Task: estimate the r2SCAN meta-GGA result for a N dopant on an O site (N_{O}) in Cs3IrO4 [I4/mmm, #139] (1 out of 16).
Answer: energy of substitution 3.19 eV

Task: estimate the mBEEF result for Cr substituting for Mn in TaNbMoMn [P4mm] (1 in 8) (remark: doubtful: it includes the strain energy of another functional's geometry).
Answer: energy of substitution 0.31 eV

Q: What does r2SCAN+D3(BJ) give for a Ca dopant on a Sr site (Ca_{Sr}) (6-fold site) in Sr3SiO5 (strontium oxyorthosilicate) [P4/ncc, #130] (1 out of 12)?
A: The energy of substitution is -0.19 eV.

Q: What does MACE-MPA-0 (machine-learned potential) give for an Ag dopant on a Pd site (Ag_{Pd}) (10-fold site) in Pd2GeSi [P4mm, #99] (1 out of 16)?
A: The energy of substitution is 1.52 eV.

Q: What does OFR2 give for a Ta dopant on a Ti site (Ta_{Ti}) in ScTiSi [P4/nmm, #129] (1 out of 8)?
A: The energy of substitution is 0.15 eV.

Task: estimate the HSE06 hybrid DFT result for Te substituting for Br (site 3 of 5) in Li4CuBr5 [R3m] (1 in 15) (remark: doubtful: it includes the strain energy of another functional's geometry).
Answer: energy of substitution 1.97 eV

Task: estimate the GGA-PBEsol result for an Al dopant on a Si site (Al_{Si}) in A15 W3Si (1 out of 8).
Answer: energy of substitution 0.01 eV

Q: What does HSE06 hybrid DFT give for a Cl dopant on a Se site (Cl_{Se}) (site 2 of 9) in a sheet of HfSn4SSe9 (1 out of 18) (remark: doubtful: it includes the strain energy of another functional's geometry)?
A: The energy of substitution is -0.84 eV.